Calculated properties

## Na3CrNp2S6 (C2/m)
r2SCAN results
energy of formation: -1.65 eV per atom

## CoLaCa$_{2}$Sr (P4/mmm)
r2SCAN results
energy of formation: 0.09 eV per atom

## Mn3Ni2RhAs3 (Amm2)
r2SCAN results
energy of formation: -0.44 eV per atom

## TlHg6Se4Br5 (I4/m)
r²SCAN+rVV10 results
energy of formation: -0.50 eV per atom

## CdPbSrO$_{2}$Cl$_{2}$ (Cm)
r2SCAN results
energy of formation: -1.93 eV per atom

## MgPd4Ga3 (R3)
r2SCAN results
energy of formation: -0.67 eV per atom

## Np$_{3}$LaRb$_{4}$Se$_{8}$ (R$\bar{3}$m)
r²SCAN+rVV10 results
energy of formation: -1.87 eV per atom

## Ni7Ir3Si4 (C2/m)
r2SCAN results
energy of formation: -0.40 eV per atom

## K$_{2}$Be(SO$_{4}$)$_{2}$·2H$_{2}$O (P2$_{1}$/c)
r2SCAN results
energy of formation: -1.73 eV per atom
measured: K2Be(SO4)2(H2O)2 (phase not stated): formation enthalpy -3272 kJ/mol (298 K)

## SrUO$_{8}$Se$_{2}$ (P$\bar{1}$)
r2SCAN results
energy of formation: -2.17 eV per atom

## Mo$_{2}$FeRbO$_{8}$ (P$\bar{3}$)
r²SCAN+U results
energy of formation: -1.99 eV per atom

## AlZnYGe$_{2}$ (P3m1)
r2SCAN results
energy of formation: -0.52 eV per atom

## SnDyCsBr$_{6}$ (P312)
r²SCAN+rVV10 results
energy of formation: -1.68 eV per atom

## Al$_{2}$GaCu$_{5}$ (I4/mmm)
r2SCAN results
energy of formation: -0.16 eV per atom

## ZnAg$_{4}$Y$_{5}$ (P4/mmm)
r2SCAN results
energy of formation: -0.34 eV per atom

## MgEuBaTe$_{3}$ (Cmcm)
r²SCAN+rVV10 results
energy of formation: -1.67 eV per atom

## Zn$_{4}$Pd$_{2}$Sc$_{3}$ (C2/m)
r2SCAN results
energy of formation: -0.54 eV per atom

## Ni$_{4}$SrB$_{4}$ (P4$_{2}$/n)
r2SCAN results
energy of formation: -0.28 eV per atom

## In$_{2}$Zn$_{3}$F$_{8}$ (C2/m)
r²SCAN+rVV10 results
energy of formation: -2.33 eV per atom

## C$_{16}$H$_{16}$O$_{4}$S (P$\bar{1}$)
r²SCAN+rVV10 results
energy of formation: -0.24 eV per atom

## ZnAg$_{2}$LiCl$_{6}$ (P1)
r2SCAN results
energy of formation: -1.09 eV per atom

## Pt$_{2}$Sc$_{6}$C (P2$_{1}$/c)
r2SCAN results
energy of formation: -0.87 eV per atom

## La2Ir4GaSi3 (P-4m2)
r2SCAN results
energy of formation: -1.05 eV per atom

## CrMoAs$_{4}$ (Cm)
r2SCAN results
energy of formation: -0.20 eV per atom